DFT results

| Formula | Space group | Method | Remark | Energy of formation [eV per atom] |
|---|---|---|---|---|
| MgAs3P | Pc | SCAN+rVV10 | doubtful: it includes the strain energy of another functional's geometry | -0.3 |
| Pt-Ni-Cu compound Pt2Ni3Cu5 | #187 | vdW-DF2 | doubtful: it includes the strain energy of another functional's geometry | 0.1 |
| HfZrSn2Se8 | P-1 | vdW-DF-C09 | - | -0.8 |
| vanadium tin sulfide (VSn2S6) | #148 | PET-MAD-S 1.6 (machine-learned potential) | doubtful: it includes the strain energy of another functional's geometry | -0.6 |
| HgZn4S3Te2 | Cm | PET-OMat-S (machine-learned potential) | - | -0.5 |
| Hf-Co-Pd compound Hf5Co4Pd | #123 | HSE06 | doubtful: it includes the strain energy of another functional's geometry | -0.6 |
| strontium osmium rhodium oxide (Sr2OsRhO6) | #148 | HSE06 | doubtful: it includes the strain energy of another functional's geometry | -1.8 |
| lanthanum rhodium aluminum germanide (La2RhAl4Ge2) | #139 | HSE06 | doubtful: it includes the strain energy of another functional's geometry | -0.9 |
| strontium lanthanum oxide (Sr3La4O9) | #146 | HSE06 | - | -3.2 |
| ordered Hf0.5Zr2.5In2 | #123 | WC | doubtful: it includes the strain energy of another functional's geometry | -0.3 |
| ScGeBiTe4 | #160 | vdW-DF2 | doubtful: it includes the strain energy of another functional's geometry | -0.5 |
| Ba-La compound BaLa3 | #166 | PBEsol | - | 0.1 |